DFT results

Calculations on a B(Ga)-Ca(Ga) pair in wurtzite GaN [P63mc] (charge 0, Cs symmetry, local vibrational mode: the 3rd highest of 9, mostly of atoms other than the defect's B) with DFT-r2SCAN yield a fractional contribution to the mode's kinetic energy from the larger contributor of 2 nitrogen atoms 1.54 Å from the defect's boron of 0.34, a mode kinetic energy fraction on N at 1.54 Å from the defect B atom (lower value of 2 such neighbors) of 0.33, a fraction of the mode's kinetic energy on one N atom 1.44 Å from the defect B atom of 0.21 and a KE(defect B)/KE(mode) of 0.07.
With DFT-r2SCAN, we obtain for an As(Si)-P(Si) pair in 4H-SiC (4H polytype, charge 0, Cs symmetry, local vibrational mode: the 2nd highest of 2, mostly of atoms other than the defect's P, in a phonon gap) (remark: the structure may be metastable in r2SCAN) a kinetic energy distribution (KED) fraction for one carbon atom 1.93 Å from the defect's phosphorus of 0.65 and a kinetic energy fraction of the mode localized on a Si atom near the defect of 0.06.
With DFT-r2SCAN, we obtain for an O(P)-Si(In) pair in ZB InP (charge +2, Cs symmetry, local vibrational mode: the 6th highest of 7 found about its light atoms, in a phonon gap) (remark: the defect has a further local mode, which wasn't calculated) a KE(defect O)/KE(mode) of 0.26, a greater of the fractional contributions to the mode kinetic energy from the 2 P neighbours 2.32 Å away from the Si of the defect of 0.23, a kinetic energy fraction of the mode localized on the smaller contributor of the 2 P neighbors at 2.32 Å from the defect Si of 0.22, a KE(defect Si)/KE(mode) of 0.09, a kinetic energy distribution (KED) fraction for one phosphorus atom 2.40 Å from the defect's silicon of 0.07 and an angle of the mode eigenvector to a ⟨110⟩ axis at the defect's oxygen atom of 2 °.
With DFT-r2SCAN, we obtain for a C(O)-Si(Hf) pair in HfO2 [Pca21] (charge +2, at a 4-fold site of O, C1 symmetry, local vibrational mode: the highest of 3, shared by the defect's C and Si) (remark: the structure may be metastable in r2SCAN) a KE(defect C)/KE(mode) of 0.60, a KE(defect Si)/KE(mode) of 0.18, a fraction of the mode's kinetic energy on one O atom 1.46 Å from the defect C atom of 0.10, a fraction of the mode's kinetic energy on one O atom 1.64 Å from the defect Si atom of 0.07 and a fraction of the mode's kinetic energy on one O atom 1.56 Å from the defect C atom of 0.03.